Simulation summary

trigonal lanthanum yttriate (P3m1), +2.4% uniaxial strain parallel to [1-100] by PBE => lattice constant a 3.863 Å, lattice constant c 6.046 Å, density 5.997 g/cm³, mean distance to the nearest neighbour 2.328 Å, shortest distance from La to its first shell of neighbours 2.349 Å, longest distance from La to its first shell of neighbours 2.667 Å
Ge2SSe (Amm2) by r²SCAN+rVV10 (remark: doubtful: it includes the strain energy of another functional's geometry) => formation energy -0.20 eV/atom
InGa2N2As (Cm) by PET-MAD-S 1.6 (machine-learned potential) => bulk modulus 118 GPa
D022 TiAl3 (I4/mmm) by r2SCAN => density of states within about 0.2 eV of the Fermi level 0.409 states/eV per atom, mean Fermi velocity 4.950 10⁵ m/s